formula & space group & case & method & remark & result \\
\hline
gas-phase protolysis MoHCp(CO)3 + CH3OH → MoH(CH3O)(CO)3 + CpH & - & - & PW6B95-D3(BJ)//ωB97X-D3(BJ) & the same calculation in ωB97M-V missed its lab check on transition metals' reaction enthalpies & ΔH$_r$(T = 298 K) 167.6 kJ/mol \\
Si(OEt)4 adsorbed on a free monolayer of WSe2 & - & molecular adsorption, coverage 0.66 nm⁻² & rev-vdW-DF2//r2SCAN+rVV10 & not checked against measurements & adsorption energy, negative when adsorption is favourable -0.65 eV \\
HfZrO4 & Pc & Si on Hf's site next to a vacancy of O, polar orthorhombic phase, Hf and Zr in alternate (001) planes, charge -1, spin 1/2, on the O site with 2 Hf and 1 Zr at a mean 2.11 Å, about C1 symmetry, nucleus: O with 2 Zr at 2.05 to 2.13 Å and 1 Hf at 2.09 Å, 3.04 Å from the atom with the most spin & DFT-HSE06 & - & oxygen-17 hyperfine interaction tensor eigenvalue closest to zero -8.20 MHz; intermediate-magnitude principal value of the ¹⁷O hyperfine tensor -8.30 MHz; principal component of A(¹⁷O) with the largest absolute value -11.8 MHz; core correction A$_{1c}$ to the ¹⁷O Fermi-contact hyperfine coupling 0.60 MHz \\
OH/H-terminated AlN(10$\bar{1}$0), with one OH per surface Al and one H per surface N & - & reaction O-H* + InMe3 → O-InMe2* + CH4 (first ligand exchange), surface cell area 0.93 nm² & RPBE//r2SCAN+rVV10 & r2SCAN+rVV10 missed its lab check on barriers & E$_a$ from the adsorbed state 0.64 eV; apparent activation energy (TS relative to the separated reactants) 0.78 eV; E$_b$,rev referenced to the adsorbed products 1.73 eV; overall kinetic barrier for reaction and desorption (largest cumulative climb between any state and a later one) 0.78 eV \\